Calculated properties

Crystal; Space group; Case; Theory; ΔE_sub [eV]
cubic SrTiO3; Pm-3m; Hf substituting for Ti, 1 in 7; PET-OMat-S+D3(BJ) (machine-learned potential); -0.98
C5WZr4; R-3m; Ta at the Zr position (site 1 of 2), site fraction 1/16; DFT-PBE; 0.40